Computed values

Compound & System & Functional & Remark & Common logarithm of the rate coefficient in s⁻¹ for crossing the barrier from the adsorbed state at 25 °C & Common logarithm of the rate coefficient in s⁻¹ for crossing the barrier from the adsorbed state at 250 °C & Common logarithm of the rate coefficient in s⁻¹ for crossing the barrier from the adsorbed state at 600 °C \\
\hline
α-quartz SiO$_{2}$ (10$\bar{1}$0) slab, vicinal silanol coverage 7.6 nm⁻² & etch step (*O)3SiF + HF(g) + HF(g) → (*O)2SiF2 + *OH + HF(g) (HF breaking the Si-O back bond, with a second HF as the proton's relay), periodic slab with a lateral area of 1.31 nm² & transition-state theory on r2SCAN+rVV10 & this method missed its lab check on barriers; a lower path may exist; the reference surface relaxed to a lower form & -22.9 & -8.1 & -0.3 \\